Simulation summary

| Crystal | System | Theory | Remark | Smallest bond length d(Nb–Cl) [Å] | Maximum Nb–Cl bond length [Å] | Adsorbate–substrate bond distance d(Nb–O) [Å] | Height h above the top non-H atom of the adsorbate-free slab [Å] |
|---|---|---|---|---|---|---|---|
| hydroxylated m-HfO2(-111) with terminal and bridging OH coverages of 2.3 and 2.3 nm⁻² | Nb atom (bonded to 5 Cl, and to O of the surface) of intact adsorbed NbCl5, surface coverage 0.76 nm⁻² | r²SCAN+rVV10 | a bond of the surface opens | 2.32 | 2.58 | 1.86 | 1.3 |